GGA-PBEsol run on (100) NaBTiO4 surface [I-4], 12.3 Å thin film finished: surface energy σ = 1.78 J m⁻²